When the reaction Si-N + HCl → Si-Cl + H-N of one molecule with one Si-N bond in hydrogenated amorphous silicon carbonitride (SiCN:H) with 21% H (modelled as Si46N32C26H28) (at one 1.73 Å bond picked as typical, with the attacked Si bonded to 2 N and 2 C, and the leaving N to 3 Si at angles of 121° and 122° to the bond, with the molecule beside it, before it reacts) is calculated with r2SCAN+rVV10 (remark: the glass is a bond-switching model), the d(Si–N) between the attacked and leaving atoms is 1.73 Å, the distance from the molecule-derived Cl to the attacked Si site is 4.38 Å, the distance between the attacking molecule's chlorine and the transferring hydrogen is 1.28 Å and the distance between the leaving N and the transferred H is 3.57 Å. When the reaction Si-N + HBr → Si-Br + H-N of one molecule with one Si-N bond in glassy Si4O5N2 (at one 1.75 Å bond picked for a low transition state, with the attacked Si bonded to 2 O and 2 N, and the leaving N to 3 Si at angles of 115° and 129° to the bond, in the product) is calculated with r2SCAN+rVV10 (remark: a learned potential made the glass; the attacked bond doesn't fully break), the d(Si–N) between the attacked and leaving atoms is 1.94 Å, the distance from the molecule-derived Br to the attacked Si site is 2.48 Å, the distance between the attacking molecule's bromine and the transferring hydrogen is 2.23 Å and the distance between the leaving N and the transferred H is 1.04 Å.